| formula | space group | functional | result |
|---|---|---|---|
| GaCoNb4 | P4/mcc | r2SCAN | mean Bader charge on niobium atoms 0.59 e; mean Bader charge on cobalt atoms -1.33 e; mean Bader charge on gallium atoms -1.05 e |
| CoNbTe2 | Cmce | r²SCAN+rVV10 | mean Bader charge on cobalt atoms -0.19 e; mean Bader charge on niobium atoms 1.12 e; mean Bader charge on tellurium atoms -0.46 e |
| Al3Pt4Sc2 | Cmce | r2SCAN | mean Bader charge on scandium atoms 1.71 e; mean Bader charge on platinum atoms -2.36 e; mean Bader charge on aluminum atoms 2.00 e |
| Eu2RhIrSn4 | Amm2 | r2SCAN | mean Bader charge on europium atoms 1.30 e; mean Bader charge on rhodium atoms -1.11 e; mean Bader charge on iridium atoms -1.48 e; mean Bader charge on tin atoms 0.00 e |
| Ga3Zn4Ca2Ge | P-4m2 | r2SCAN | mean Bader charge on calcium atoms 1.40 e; mean Bader charge on zinc atoms -0.22 e; mean Bader charge on gallium atoms -0.45 e; mean Bader charge on germanium atoms -0.56 e |
| Yb2CoS2O14Te2 | P-1 | r²SCAN+U | mean Bader charge on ytterbium atoms 2.27 e; mean Bader charge on cobalt atoms 1.45 e; mean Bader charge on tellurium atoms 2.41 e; mean Bader charge on sulfur atoms 4.11 e; mean Bader charge on oxygen atoms -1.36 e |
| C5H4N6O4 | Pca21 | r²SCAN+rVV10 | mean Bader charge on carbon atoms 0.83 e; mean Bader charge on hydrogen atoms 0.21 e; mean Bader charge on oxygen atoms -0.51 e; mean Bader charge on nitrogen atoms -0.49 e |
| Nb8C3N2 | C2/m | r2SCAN | mean Bader charge on niobium atoms 1.14 e; mean Bader charge on carbon atoms -1.87 e; mean Bader charge on nitrogen atoms -1.75 e |
| ZnPt3Hf2 | P4mm | r2SCAN | mean Bader charge on hafnium atoms 1.88 e; mean Bader charge on platinum atoms -1.28 e; mean Bader charge on zinc atoms 0.08 e |
| AuBa3P | P2_1/m | r²SCAN+rVV10 | mean Bader charge on barium atoms 1.03 e; mean Bader charge on gold atoms -1.22 e; mean Bader charge on phosphorus atoms -1.88 e |
| Zn3Lu | Pnma | r2SCAN | mean Bader charge on lutetium atoms 1.57 e; mean Bader charge on zinc atoms -0.52 e |
| Ti2Hf4C3P3 | C2/c | r2SCAN | mean Bader charge on hafnium atoms 1.90 e; mean Bader charge on titanium atoms 1.65 e; mean Bader charge on carbon atoms -2.11 e; mean Bader charge on phosphorus atoms -1.52 e |